Simulation summary

## CrAlFeO$_{4}$ (C2/c)
r2SCAN+U and HSE06 results
electronic permittivity: 4.09
ionic permittivity: 8.79
refractive index: 2.02
birefringence: 0.106
reflectance below the gap: 0.114
electronic polarisability: 8.57 Å³ per formula unit

## HfGe2 (Cmcm)
DFT (r2SCAN) results
rms displacement along one axis at 298 K (Hf): 0.064 Å
rms displacement along one axis at 298 K (Ge): 0.073 Å